Simulation summary

Crystal & Space group & System & Functional & Remark & Result \\
\hline
amorphous 2:2:1 indium-gallium-zinc oxide & - & O atom (bonded to 1 In and 2 Ga; to 1 In and 3 Ga without the defect; 3.03 Å from the defect) at interstitial H (charge -1; as a hydroxyl; nearest metals In at 2.6 Å, Ga at 2.7 Å, In at 2.8 Å, In at 2.9 Å and In at 2.9 Å) & HSE06 on r2SCAN geometries & such values missed their lab check; a learned potential made the glass; the structure isn't a minimum in HSE06; metals trap two of the electrons, and in HSE06 such forms are almost never as stable as charge +1; includes a lasting rearrangement of the glass & NQCC C_Q for ¹⁷O 4.14 MHz \\
reaction MoBr4(g) + 4 SiH3N(CH3)2(g) → MoSi2(s) + 4 HN(CH3)2(g) + 2 SiBr2(g) + 4 H2(g) & - & - & optB88-vdW//rev-vdW-DF2 & this method missed its lab check, putting depositions too far uphill & reaction energy from total electronic energies 0.46 eV; Gibbs free energy change at 200 °C for gaseous reactants and products each at 1 bar -2.30 eV; Gibbs free energy change at 300 °C for gaseous reactants and products each at 1 bar -2.88 eV; Gibbs free energy change at 400 °C for gaseous reactants and products each at 1 bar -3.45 eV \\
polar o-Hf0.5Zr0.5O2 with 12.5% of the cations replaced by La and 3.12% of the O sites left vacant as compensation & - & (001) film at +2% biaxial strain, one quasi-random Hf14Zr14La4O62 cell & LDA & not checked against measurements; the polar phase is strongly distorted & computed energy band gap (counting any defect levels) 3.63 eV \\
tetragonal (P42/nmc) ZrO2 with La on 6.25% of the cation sites, compensating vacancies on 1.56% of the O sites and uncompensated vacancies on 3.12% of the O sites & - & stress-free, one quasi-random Zr30La2O61 cell & LDA & the same calculation in r2SCAN+rVV10 missed its lab check & average clamped static dielectric constant 39.7; lowest principal low-frequency permittivity at constant strain, electronic plus ionic 23.2; ε_2^S (static, ε_1^S ≤ ε_2^S ≤ ε_3^S, principal values) 42.9; highest principal component of the static clamped-strain permittivity 53.0 \\
beta-SiC & - & magnesium replacing silicon, charge -2 & r²SCAN & - & Mg displacement from the ideal lattice site 0.00 Å \\
diamond cubic Si & Fd-3m & interstitial Y, charge +2, spin 1/2, about C3v symmetry, nucleus: Si with 4 Si at 2.31 to 2.35 Å, 4.86 Å from the atom with the most spin & PBEsol on HSE06 geometries & - & N↑ − N↓ in the atom's Voronoi cell 0.004 electrons \\
amorphous SiO2 & - & reaction Si-O + HBr → Si-Br + H-O of one molecule with one Si-O bond, at one 1.64 Å bond picked for a low transition state, with the attacked Si bonded to 4 O, and the leaving O to 2 Si at an angle of 128° to the bond & PBE0-D3(BJ) on r2SCAN+rVV10 geometries & barely checked against measurements; a learned potential made the glass; probably about 0.2 eV too low, to judge by coupled cluster on molecules & E_TS (vs. free gas + empty glass) 0.54 eV; energy barrier relative to the most stable pre-reaction complex at the bond 0.88 eV \\
Ge-substituted Pbca Hf0.25Zr0.75O2 (antipolar orthorhombic), Ge/(all cations) = 6.25% & - & stress-free, one quasi-random Zr23Hf7Ge2O64 cell & r²SCAN & not checked against measurements & min(a_pc, b_pc, c_pc) 5.029 Å; intermediate pseudocubic lattice parameter 5.074 Å; largest pseudocubic lattice parameter 5.228 Å \\
two MnP-type NiSi(010) electrodes joined by 3.5 O atoms per nm² & - & listed from the bottom up, close-packed rows parallel & r2SCAN + Landauer transport & this method missed its lab check on sharp joins of pure metals; an idealized interface; a lower structure may exist & ASR (area-specific resistance) 1.30 fΩ m²; average electron reflection coefficient 42.0 %; Landauer conductance per unit area 0.3234 ×10¹⁵ S/m² \\
rutile-type TiO2 with 2 substitutional In on the Ti sublattice and 2 interstitial Li per 8-formula-unit cell & - & lowest arrangement found, stress-free, space group C2, the ideal rutile cell's axes a ≤ b, single domain at 0 K and fixed strain & GGA-PBEsol & the same calculation in r2SCAN+rVV10 missed its lab check; the cell is polar, so this may be a frozen ferroelectric's response; undoped rutile TiO2 comes out much too soft & effective dielectric constant along the c axis over a ±1 MV/cm field range 97.2; field-induced polarization at 1 MV/cm along c (stiffer field polarity) 7.76 μC/cm2; stored energy density at 1 MV/cm along c (stiffer field polarity) 3.75 J/cm³; ΔP_c at 1 MV/cm (E ∥ c, softer sense) 9.27 μC/cm2; dielectric energy storage density at 1 MV/cm along the more polarizable of the +c and −c directions 4.76 J/cm³ \\
the gas-phase silylation MoO2F2 + SiH2Cl2 → MoO2(SiHCl2)F + HF & - & - & transition-state theory with Eckart tunneling on PBE0-D3(BJ)//ωB97X-D3(BJ) & not checked against measurements & log₁₀ of the rate coefficient in cm³ molecule⁻¹ s⁻¹ at 100 °C in the high-pressure limit -36.2; log₁₀ of the rate coefficient in cm³ molecule⁻¹ s⁻¹ at 200 °C in the high-pressure limit -31.6; log₁₀ of the rate coefficient in cm³ molecule⁻¹ s⁻¹ at 300 °C in the high-pressure limit -28.5; log₁₀ of the rate coefficient in cm³ molecule⁻¹ s⁻¹ at 400 °C in the high-pressure limit -26.3 \\
diamond-cubic Ge & Fd-3m, cubic & hydrogen interstitial migration, path: the lowest for long-range travel, charge -1 & r²SCAN & this method missed its lab check & minimum eigenvalue of ΔP_ij = P_ij(saddle) − ⟨P_ij(ground state)⟩, averaged over orientations, P being the elastic dipole tensor (positive for expansion) -3.2 eV; ΔP_2 (ΔP_1 ≤ ΔP_2 ≤ ΔP_3), principal values of the saddle-point elastic dipole minus the orientation-averaged ground-state dipole, positive = expansive 1.9 eV; ΔP_max, largest principal elastic dipole of the transition state after subtracting the orientation-averaged ground-state dipole (positive for dilatation of the crystal) 1.9 eV \\